With vdW-DF3-opt2, we obtain for the (11-20) face of rhombohedral ordered In0.6Ga0.4P0.8Sb0.2 [R3m] (4.1 Å slab) (remark: doubtful: it includes the strain energy of another functional's geometry) a surface energy of 0.5 J/m2.